DFT results

Calculations on a (001)-oriented surface of tetragonal Au₂Mg₄Ca (P4₂/mnm, #136) (slab thickness = 6.7 Å) with r²SCAN+SOC yield a vacuum work function of 3.54 eV.
With rVV10, we obtain for monoclinic Zr₂HfS₂Te₂Se₂ (Cm, #8) a mean atomic volume of 27.0 A^3/atom.
With r2SCAN, we obtain for Ta5Ti6NbAl12 (I4/mmm) a ΔEf of -0.37 eV/atom.
Calculations on the point defect La_Sr in tetragonal Al₆Zn₂Sr (P4/mmm, #123) (1/4 substitution) with optB86b-vdW (remark: doubtful) yield a density of states within about 0.4 eV of the Fermi energy of 0.423 states/eV per atom.
With r2SCAN, we obtain for a (101)-oriented surface of tetragonal AlBaGeF (P4/nmm, #129) (slab thickness = 3.9 Å) an EA of 2.37 eV.
With r2SCAN, we obtain for the point defect Nb_Sn in trigonal SnSrTeO₆ (P312, #149) (1/6 substitution) a calculated maximum gap around the Fermi energy of 3.072 eV and a calculated highest occupied to lowest unoccupied eigenvalue gap of 0.096 eV.
Calculations on Mg2Hg3Zn2Te7 (Cm) with PET-OMAD-S (machine-learned potential) yield a bulk modulus of 40 GPa.
With WC, we obtain for tetragonal GaAlNi₂Zr₈ (P422, #89) a density of states within about 0.4 eV of the Fermi energy of 1.307 states/eV per atom.
Calculations on trigonal GaTl₂LiF₆ (P3̄m1, #164) with HSE06 yield a calculated maximum gap around the Fermi energy of 6.197 eV and a calculated highest occupied to lowest unoccupied eigenvalue gap of 6.197 eV.
Calculations on a neutral Te-on-Se antisite in LaAgSeTe (P21/c) (32-atom cell, from the pure elements) with r²SCAN+D4 yield a ΔEf of 0.94 eV.
With DD-PBE0, we obtain for the point defect S_O (6-fold site) in tetragonal Lu₂Ba₂O₅ (P4/mmm, #123) (1/20 substitution) a calculated maximum gap around the Fermi energy of 3.849 eV and a calculated highest occupied to lowest unoccupied eigenvalue gap of 3.849 eV.
With r²SCAN+D3(BJ), we obtain for tetragonal Al₂GaInP₄ (I4̄, #82) a calculated maximum gap around the Fermi energy of 1.962 eV and a calculated highest occupied to lowest unoccupied eigenvalue gap of 1.962 eV.